DFT results

Au6InSn in Pmmm
functional: rMS-RPBEl
calculated band gap Eg: 0.0 eV

trigonal RbKPb2Bi2 in P3m1, #156
functional: DFT-PBEsol
remark: doubtful: the gap is so narrow that the bands may be crossed or inverted
calculated band gap Eg: 0.1 eV